ensemble Monte Carlo (on r2SCAN's valleys corrected by HSE06) predicts that KSi₃As₃ in Cmc2₁ (bands: hse06, direction: fastest, kelvin: 300, field: 100, length: 50) has a drift velocity of electrons at 100 kV/cm of 0.54 10⁷ cm/s, a mean energy of electrons at 100 kV/cm of 0.075 eV, a mean velocity of electrons over their first 50 nm at 100 kV/cm of 0.53 10⁷ cm/s and an electron mobility along the field by Monte Carlo of 76 cm²/(V s).
ensemble Monte Carlo (on r2SCAN's valleys corrected by HSE06) gives HgGa₂Se₂ in R3̄m a drift velocity of electrons at 100 kV/cm of 0.58 10⁷ cm/s.
ensemble Monte Carlo (on r2SCAN's valleys corrected by HSE06) gives HgAsP in R3m (remark: with imaginary phonons left out, with couplings borrowed from higher states) a drift velocity of electrons at 100 kV/cm of 0.56 10⁷ cm/s.